Simulation summary

When AlH adsorbed on Al-terminated Ni2Al3(10-11) is calculated with rev-vdW-DF2, the shortest bond from adsorbate Al to surface Al is 2.60 Å and the Al-H bond length within the adsorbate is 1.59 Å. We ran rev-vdW-DF2 on AlH3Br adsorbed on Al-terminated D023-ZrAl3(110) (remark: some starts fell apart, so it may be short-lived) and found that its shortest bond from adsorbate Al to surface Al is 2.73 Å, its shortest bond from adsorbate Al to surface Zr is 2.82 Å, its shortest bond from adsorbate Br to surface Al is 2.61 Å, its shortest bond from adsorbate H to surface Al is 1.75 Å, its Al-Br bond length within the adsorbate is 2.53 Å and its longest Al-H bond length within the adsorbate is 1.87 Å.